First-principles data

transition-state theory on optB88-vdW//r2SCAN+rVV10 run on amorphous SiO2 with 4.1 OH per nm², reaction C4H10O3P* + H* → BuPO3H2 at a full inhibitor layer of butylphosphonic acid (bound by BuPO3H2 + OH* → PC4H10O3* + H2O; 3.4 per nm²), 1.45 nm² cell (remark: r2SCAN+rVV10 missed its lab check on layers' densities and losses; one patch of a glass that a learned potential made; other bonds change too; the loss may only thin the layer; the slab has a lower form) finished: log10(r_net / s⁻¹) per site at 150 °C, competing reactions neglected = -23.4, log10(r_net / s⁻¹) per site at 250 °C, competing reactions neglected = -14.9, log10(r_net / s⁻¹) per site at 350 °C, competing reactions neglected = -9.1, log10(r_net / s⁻¹) per site at 450 °C, competing reactions neglected = -5.0
transition-state theory on rev-vdW-DF2//r2SCAN+rVV10 run on clean ruthenium (0001) surface, reaction [C2H5O]* + HfCp(NMe2)3 → NMe2* + [C2H5O]Hf(C5H5)(NMe2)2 (HfCp(NMe2)3 = (cyclopentadienyl)tris(dimethylamido)hafnium) at a full inhibitor layer of ethanol (bound by EtOH → C2H5O* + ½ H2; 5.7 per nm²), less one molecule per cell,, 10 Pa gas pressure, 1.57 nm² cell (remark: not checked against measurements; from a constrained structure, not a true saddle; the products lie above the transition state; the separated products may be too high; with estimated vibrations) finished: log10(r_net / s⁻¹) per site at 150 °C, competing reactions neglected = -11.8, log10(r_net / s⁻¹) per site at 250 °C, competing reactions neglected = -10.9, log10(r_net / s⁻¹) per site at 350 °C, competing reactions neglected = -10.2
transition-state theory on HSE06-D3(BJ)//r2SCAN+rVV10 run on a-Si3N4 with 4.3 NH2/nm² and 4.3 NH/nm², reaction N-H* + MoCp2H2 → N-MoH(C5H5)2* + H2 (MoCp2H2 = bis(cyclopentadienyl)dihydridomolybdenum), 10 Pa gas pressure, 1.16 nm² cell (remark: r2SCAN+rVV10 missed its lab check on sticking probabilities; its edge-sharing tetrahedra may be unusually reactive; one patch of a glass that a learned potential made; the slab has a lower form; with estimated vibrations) finished: log10(r_net / s⁻¹) per site at 150 °C, competing reactions neglected = -22.6, log10(r_net / s⁻¹) per site at 250 °C, competing reactions neglected = -18.6, log10(r_net / s⁻¹) per site at 350 °C, competing reactions neglected = -15.9, log10(r_net / s⁻¹) per site at 450 °C, competing reactions neglected = -13.8
transition-state theory on optB88-vdW//r2SCAN+rVV10 run on clean tungsten (110) surface, reaction Hf(OtBu)4 → Hf(OtBu)3* + OtBu* (Hf(OtBu)4 = tetrakis(tert-butoxo)hafnium) at a full inhibitor layer of pyridine (bound by pyridine → C5H4N* + ½ H2; 4.7 per nm²), 10 Pa gas pressure, 1.48 nm² cell (remark: not checked against measurements; a structure isn't fully relaxed; from a constrained structure, not a true saddle; the final products' energy is unknown; the inhibitors move aside, over an unknown barrier; with estimated vibrations) finished: log10(r_net / s⁻¹) per site at 150 °C, competing reactions neglected = -59.3, log10(r_net / s⁻¹) per site at 250 °C, competing reactions neglected = -49.4, log10(r_net / s⁻¹) per site at 350 °C, competing reactions neglected = -42.6